compound & space group & system & functional & theoretical band gap [eV] \\
\hline
NbW & Cmmm & at 3 GPa & SCAN & 0.00 \\